MgAu2Bi (P4/mmm) by DFT (r2SCAN) => ρλ product along the least favorable axis 13.6 ×10⁻¹⁶ Ω m²
YTi6Sn4 (R-3m) by DFT (r2SCAN) => ρλ product along the least favorable axis 38.6 ×10⁻¹⁶ Ω m², current spin polarization -27 %
Ta3W (Cmmm) by DFT (r2SCAN) => ρλ product along the least favorable axis 7.18 ×10⁻¹⁶ Ω m²
HgAs2 (C2/m) by r2SCAN+rVV10 => ρλ product along the least favorable axis 107 ×10⁻¹⁶ Ω m²
Y2HfRh3 (P-3m1) by DFT (r2SCAN) => ρλ product along the least favorable axis 13.4 ×10⁻¹⁶ Ω m²
SrCo3P2 (C2/m) by DFT (r2SCAN) => ρλ product along the least favorable axis 73.9 ×10⁻¹⁶ Ω m², current spin polarization 17 %
Fe2Pd8Zn (C2/m) by DFT (r2SCAN) => ρλ product along the least favorable axis 18.2 ×10⁻¹⁶ Ω m², current spin polarization 58 %
Ba8PdIn2 (C2/m) by DFT (r2SCAN) => ρλ product along the least favorable axis 412 ×10⁻¹⁶ Ω m²
Sr2Mg5Zn12 (R-3m) by DFT (r2SCAN) => ρλ product along the least favorable axis 24.6 ×10⁻¹⁶ Ω m²
Ni2IrSi (P4/mmm) by DFT (r2SCAN) => ρλ product along the least favorable axis 17.4 ×10⁻¹⁶ Ω m², current spin polarization 24 %
CaPd2Zn (R-3m) by DFT (r2SCAN) => ρλ product along the least favorable axis 22.4 ×10⁻¹⁶ Ω m²
La8SnAs5 (I-4) by r2SCAN+rVV10 => ρλ product along the least favorable axis 43.4 ×10⁻¹⁶ Ω m²
Y4N3S (R-3m) by DFT (r2SCAN) => ρλ product along the least favorable axis 63.6 ×10⁻¹⁶ Ω m²
Sc2NiAs (Amm2) by DFT (r2SCAN) => ρλ product along the least favorable axis 38.2 ×10⁻¹⁶ Ω m²
Sc4CuAuC2 (P-6m2) by DFT (r2SCAN) => ρλ product along the least favorable axis 32.4 ×10⁻¹⁶ Ω m², current spin polarization 17 %
Ba3Fe2NbO9 (P-3m1) by r2SCAN+U => ρλ product along the least favorable axis 147 ×10⁻¹⁶ Ω m², current spin polarization 100 %